DFT results

Task: estimate the DFT-HSE06 result for a complex of the oxygen self-interstitial and gallium at the indium position in c-indium(III) oxide.
Answer: binding energy (positive if they attract) (Ga_In(0) + O_i(+2) → Ga_In–O_i(+2)) 0.61 eV, binding energy (positive if they attract) (Ga_In(0) + O_i(+1) → Ga_In–O_i(+1)) 0.54 eV and binding energy (positive if they attract) (Ga_In(0) + O_i(0) → Ga_In–O_i(0)) 0.45 eV

Task: estimate the DFT-HSE06 result for a complex of a vacancy on the oxygen sublattice and silicon at the aluminum position in alpha-aluminum oxide (remark: Si_Al–v_O(-3) can rearrange into a lower defect; Si_Al–v_O can rearrange into a lower defect; some electrons of Si_Al(-3) may be the host's own).
Answer: binding energy (positive if they attract) (Fermi level at the conduction band's bottom) 2.61 eV

Task: estimate the DFT-HSE06 result for a complex of indium at the gallium position and boron at the gallium position in α-gallium(III) nitride.
Answer: binding energy (positive if they attract) (B_Ga(+1) + In_Ga(0) → B_Ga–In_Ga(+1)) 0.23 eV and binding energy (positive if they attract) (B_Ga(0) + In_Ga(0) → B_Ga–In_Ga(0)) 0.15 eV

Q: What does DFT-HSE06 give for a complex of gallium at the germanium position and arsenic at the germanium position in argutite (germania)?
A: The binding energy (positive if they attract) (Fermi level at the valence band's top) is 0.24 eV, the binding energy (positive if they attract) (Fermi level at mid-gap) is 0.48 eV, the binding energy (positive if they attract) (Fermi level at the conduction band's bottom) is 0.22 eV and the binding energy (positive if they attract) (between neutral defects) is 3.98 eV.

Task: estimate the DFT-HSE06 result for a complex of nitrogen at the carbon position and boron at the silicon position in 4H-silicon carbide.
Answer: binding energy (positive if they attract) (Fermi level at the valence band's top) 0.59 eV, binding energy (positive if they attract) (Fermi level at mid-gap) 0.88 eV, binding energy (positive if they attract) (Fermi level at the conduction band's bottom) 0.88 eV and binding energy (positive if they attract) (between neutral defects) 3.73 eV

Task: estimate the DFT-HSE06 result for a complex of tantalum at the hafnium position and aluminum at the hafnium position in monoclinic ordered Hf₀.₅Zr₀.₅O₂ in Pc, #7 (alloy in an ordered configuration) (remark: some electrons of Al_Hf–Ta_Hf(-5) may be the host's own; Al_Hf–Ta_Hf(-5) may not be converged; some electrons of Ta_Hf(-4) may be the host's own).
Answer: binding energy (positive if they attract) (Al_Hf(-1) + Ta_Hf(-4) → Al_Hf–Ta_Hf(-5)) -0.21 eV

Q: What does PBE0 give for a complex of scandium at the zirconium position and germanium at the zirconium position in monoclinic zirconium dioxide (remark: the host may rearrange around Ge_Zr–Sc_Zr(+1))?
A: The binding energy (positive if they attract) (Ge_Zr(+1) + Sc_Zr(0) → Ge_Zr–Sc_Zr(+1)) is 0.32 eV.

Q: What does DFT-HSE06 give for a complex of a potassium interstitial and sulfur at the oxygen position in low quartz (silicon dioxide) (remark: the host may rearrange around S_O–K_i(-1); the host may rearrange around K_i(-1))?
A: The binding energy (positive if they attract) (S_O(0) + K_i(-1) → S_O–K_i(-1)) is 0.67 eV.